Calculated properties

With HSE06 + Boltzmann transport with a constant relaxation time, we obtain for BaPt2 (Fd-3m) (r2SCAN structure) (remark: the same calculation in r2SCAN missed its lab check on Hall coefficients for a constant mean free path; the mean Hall coefficient's sign depends on the scattering that is assumed) an ordinary RH at 295 K (low-field limit, negative if electron-like) of 8.07 ×10⁻¹⁰ m³/C.